formula  space group  case  theory  remark  surface energy σ [J/m2]  lab value
FePd  R-3m, No. 166  (11-20) face, 9.5-Å-thick slab  EAM (force field)  -  1.81  -
ordered NiGe0.5Si0.5  Pmm2, No. 25  (110) face, 6.9-Å-thick slab  r²SCAN  doubtful: it includes the strain energy of another functional's geometry  0.92  -
Fe2SbAsS2  P-1, No. 2  (010) face, 10.8-Å-thick slab  GGA-PBEsol  doubtful  1.25  -
NbP (niobium monophosphide)  I4_1md, No. 109  (110) face, 8.2-Å-thick slab  PW91  doubtful: it includes the strain energy of another functional's geometry  2.15  -
NiCoHfSi2  I-4m2, No. 119  (100) face, 7.4-Å-thick slab  SevenNet-l3i5 (machine-learned potential)  -  1.87  -
PdCdO2  Pmna, No. 53  (110) face, 3.5-Å-thick slab  r²SCAN  doubtful: it includes the strain energy of another functional's geometry  1.04  -
Al2GaP2As  Imm2, No. 44  (010) face, 7.8-Å-thick slab  PET-OMAD-S (machine-learned potential)  -  0.88  -
AlVLi2O4  Pmmn, No. 59  (100) face, 4.0-Å-thick slab  GGA-PBEsol  -  0.67  -
ordered In0.6Ga0.4P0.6As0.4  R3m, No. 160  (11-20) face, 8.2-Å-thick slab  PBE+D3  doubtful: it includes the strain energy of another functional's geometry  0.68  -
Al2CuRu  P4/mmm, No. 123  (110) face, 4.3-Å-thick slab  GGA-PBE  doubtful: it includes the strain energy of another functional's geometry  1.63  -
zircon-type hafnium orthosilicate  -  (110) face, 7.0-Å-thick slab  PW91  doubtful: it includes the strain energy of another functional's geometry  1.20  -
CoFeAs2  Pmn2_1, No. 31  (010) face, 5.2-Å-thick slab  GGA-PBEsol  doubtful  1.89  -
HfO2 (hafnium dioxide)  P4_2/nmc, No. 137  (100) face, 3.6-Å-thick slab  vdW-DF-cx  -  1.28  -
δ′-NbN  P63/mmc  (10-10) surface, 5.1 Å film  GGA-PBE  doubtful: it includes the strain energy of another functional's geometry  2.25  -
TaP (tantalum monophosphide)  P-6m2, No. 187  (11-20) face, 8.3-Å-thick slab  GGA-PBE  -  2.53  -
AlNaK2As2  Ibam, No. 72  (010) face, 7.6-Å-thick slab  CHGNet 0.3.0 (machine-learned potential)  -  -0.02  -
Al4Co  I4/m, No. 87  (001) face, 5.7-Å-thick slab  PET-OMat-S (machine-learned potential)  -  1.09  -
VTiTa2C4  C2/m, No. 12  (010) face, 6.1-Å-thick slab  GGA-PBEsol  -  3.68  -
Al3CuAg  P3m1, No. 156  (11-20) face, 4.2-Å-thick slab  PET-MAD-S 1.6 (machine-learned potential)  -  0.98  -
MoNbCN  P6_3mc, No. 186  (11-20) face, 4.4-Å-thick slab  GGA-PBE  -  2.86  -
Sr2Ge (distrontium germanide)  Pnma, No. 62  (010) face, 5.1-Å-thick slab  GGA-PBEsol  -  0.47  -
Nb (niobium metal)  -  (111) face, 17.9-Å-thick slab  PET-MAD-S 1.6 (machine-learned potential)  -  2.57  Nb (Im-3m): mean surface energy = 2.1 J/m² (high temperature, near melting point)
elemental bismuth-I  -  (0001) face, 11.5-Å-thick slab  DFT-LDA  -  0.36  Bi (phase not stated): mean surface energy = 0.55 J/m² (523 K)
Ga2Zr3  P4/mbm, No. 127  (100) face, 7.3-Å-thick slab  GGA-PBEsol  -  2.20  -